Relaxed structures from a DFT study of RuSi (Pm-3m); in shear on (112) along [-1-11]

They can include metastable forms, forms that only their symmetry keeps from distorting, and reference structures, such as a clean host or a free molecule. Many lattices were held, and may come from another functional.

The crystal (RuSi), relaxed in r2SCAN with its shear strain held at 1.4% and its other strains free:
{"group": "C2/m", "cell": {"a": 4.088, "b": 4.135, "c": 2.926, "beta": 90.45}, "sites": [["Ru", "2a", 0, 0, 0], ["Si", "2d", 0, 0.5, 0.5]]}

The crystal (RuSi), relaxed in r2SCAN with its shear strain held at 3.5% and its other strains free:
{"group": "C2/m", "cell": {"a": 4.043, "b": 4.154, "c": 2.948, "beta": 91.05}, "sites": [["Ru", "2a", 0, 0, 0], ["Si", "2d", 0, 0.5, 0.5]]}

The crystal (RuSi), relaxed in r2SCAN with its shear strain held at 7% and its other strains free:
{"group": "C2/m", "cell": {"a": 3.968, "b": 4.183, "c": 2.993, "beta": 91.68}, "sites": [["Ru", "2a", 0, 0, 0], ["Si", "2d", 0, 0.5, 0.5]]}

The crystal (RuSi), relaxed in r2SCAN with its shear strain held at 10.5% and its other strains free:
{"group": "C2/m", "cell": {"a": 3.896, "b": 4.206, "c": 3.045, "beta": 91.91}, "sites": [["Ru", "2a", 0, 0, 0], ["Si", "2d", 0, 0.5, 0.5]]}

The crystal (RuSi), relaxed in r2SCAN with its shear strain held at 14% and its other strains free:
{"group": "C2/m", "cell": {"a": 3.827, "b": 4.222, "c": 3.103, "beta": 91.85}, "sites": [["Ru", "2a", 0, 0, 0], ["Si", "2d", 0, 0.5, 0.5]]}

The crystal (RuSi), relaxed in r2SCAN with its shear strain held at 17.5% and its other strains free:
{"group": "C2/m", "cell": {"a": 3.759, "b": 4.232, "c": 3.165, "beta": 91.48}, "sites": [["Ru", "2a", 0, 0, 0], ["Si", "2d", 0, 0.5, 0.5]]}

The crystal (RuSi), relaxed in r2SCAN with its shear strain held at 24.5% and its other strains free:
{"group": "C2/m", "cell": {"a": 3.635, "b": 4.241, "c": 3.294, "beta": 90.64}, "sites": [["Ru", "2a", 0, 0, 0], ["Si", "2d", 0, 0.5, 0.5]]}

The crystal (RuSi), relaxed in r2SCAN with its shear strain held at 28% and its other strains free:
{"group": "C2/m", "cell": {"a": 3.581, "b": 4.237, "c": 3.361, "beta": 90.38}, "sites": [["Ru", "2a", 0, 0, 0], ["Si", "2d", 0, 0.5, 0.5]]}

The crystal (RuSi), relaxed in r2SCAN with its shear strain held at 21% and its other strains free:
{"group": "C2/m", "cell": {"a": 3.694, "b": 4.238, "c": 3.229, "beta": 91.0}, "sites": [["Ru", "2a", 0, 0, 0], ["Si", "2d", 0, 0.5, 0.5]]}

The crystal (RuSi), relaxed in PBEsol with its shear strain held at 1.4% and its other strains free:
{"group": "C2/m", "cell": {"a": 4.085, "b": 4.131, "c": 2.924, "beta": 90.43}, "sites": [["Ru", "2a", 0, 0, 0], ["Si", "2d", 0, 0.5, 0.5]]}

The crystal (RuSi), relaxed in PBEsol with its shear strain held at 3.5% and its other strains free:
{"group": "C2/m", "cell": {"a": 4.04, "b": 4.149, "c": 2.947, "beta": 90.99}, "sites": [["Ru", "2a", 0, 0, 0], ["Si", "2d", 0, 0.5, 0.5]]}

The crystal (RuSi), relaxed in PBEsol with its shear strain held at 7% and its other strains free:
{"group": "C2/m", "cell": {"a": 3.964, "b": 4.177, "c": 2.992, "beta": 91.58}, "sites": [["Ru", "2a", 0, 0, 0], ["Si", "2d", 0, 0.5, 0.5]]}

The crystal (RuSi), relaxed in PBEsol with its shear strain held at 10.5% and its other strains free:
{"group": "C2/m", "cell": {"a": 3.891, "b": 4.199, "c": 3.044, "beta": 91.79}, "sites": [["Ru", "2a", 0, 0, 0], ["Si", "2d", 0, 0.5, 0.5]]}

The crystal (RuSi), relaxed in PBEsol with its shear strain held at 14% and its other strains free:
{"group": "C2/m", "cell": {"a": 3.823, "b": 4.213, "c": 3.102, "beta": 91.71}, "sites": [["Ru", "2a", 0, 0, 0], ["Si", "2d", 0, 0.5, 0.5]]}

The crystal (RuSi), relaxed in PBEsol with its shear strain held at 17.5% and its other strains free:
{"group": "C2/m", "cell": {"a": 3.757, "b": 4.221, "c": 3.165, "beta": 91.38}, "sites": [["Ru", "2a", 0, 0, 0], ["Si", "2d", 0, 0.5, 0.5]]}

The crystal (RuSi), relaxed in PBEsol with its shear strain held at 21% and its other strains free:
{"group": "C2/m", "cell": {"a": 3.698, "b": 4.219, "c": 3.231, "beta": 91.01}, "sites": [["Ru", "2a", 0, 0, 0], ["Si", "2d", 0, 0.5, 0.5]]}

The crystal (RuSi), relaxed in PBEsol with its shear strain held at 24.5% and its other strains free:
{"group": "C2/m", "cell": {"a": 3.644, "b": 4.207, "c": 3.299, "beta": 90.69}, "sites": [["Ru", "2a", 0, 0, 0], ["Si", "2d", 0, 0.5, 0.5]]}

The crystal (RuSi), relaxed in PBEsol with its shear strain held at 19.25% and its other strains free:
{"group": "C2/m", "cell": {"a": 3.726, "b": 4.221, "c": 3.197, "beta": 91.19}, "sites": [["Ru", "2a", 0, 0, 0], ["Si", "2d", 0, 0.5, 0.5]]}

The crystal (RuSi), relaxed in RPBE with its shear strain held at 1.4% and its other strains free:
{"group": "C2/m", "cell": {"a": 4.137, "b": 4.185, "c": 2.961, "beta": 90.45}, "sites": [["Ru", "2a", 0, 0, 0], ["Si", "2d", 0, 0.5, 0.5]]}

The crystal (RuSi), relaxed in RPBE with its shear strain held at 3.5% and its other strains free:
{"group": "C2/m", "cell": {"a": 4.09, "b": 4.206, "c": 2.983, "beta": 91.04}, "sites": [["Ru", "2a", 0, 0, 0], ["Si", "2d", 0, 0.5, 0.5]]}

The crystal (RuSi), relaxed in RPBE with its shear strain held at 7% and its other strains free:
{"group": "C2/m", "cell": {"a": 4.013, "b": 4.238, "c": 3.027, "beta": 91.67}, "sites": [["Ru", "2a", 0, 0, 0], ["Si", "2d", 0, 0.5, 0.5]]}

The crystal (RuSi), relaxed in RPBE with its shear strain held at 10.5% and its other strains free:
{"group": "C2/m", "cell": {"a": 3.939, "b": 4.265, "c": 3.079, "beta": 91.92}, "sites": [["Ru", "2a", 0, 0, 0], ["Si", "2d", 0, 0.5, 0.5]]}

The crystal (RuSi), relaxed in RPBE with its shear strain held at 14% and its other strains free:
{"group": "C2/m", "cell": {"a": 3.868, "b": 4.284, "c": 3.138, "beta": 91.83}, "sites": [["Ru", "2a", 0, 0, 0], ["Si", "2d", 0, 0.5, 0.5]]}

The crystal (RuSi), relaxed in RPBE with its shear strain held at 17.5% and its other strains free:
{"group": "C2/m", "cell": {"a": 3.8, "b": 4.295, "c": 3.2, "beta": 91.49}, "sites": [["Ru", "2a", 0, 0, 0], ["Si", "2d", 0, 0.5, 0.5]]}

The crystal (RuSi), relaxed in RPBE with its shear strain held at 24.5% and its other strains free:
{"group": "C2/m", "cell": {"a": 3.678, "b": 4.299, "c": 3.332, "beta": 90.72}, "sites": [["Ru", "2a", 0, 0, 0], ["Si", "2d", 0, 0.5, 0.5]]}

The crystal (RuSi), relaxed in RPBE with its shear strain held at 21% and its other strains free:
{"group": "C2/m", "cell": {"a": 3.737, "b": 4.299, "c": 3.266, "beta": 91.07}, "sites": [["Ru", "2a", 0, 0, 0], ["Si", "2d", 0, 0.5, 0.5]]}
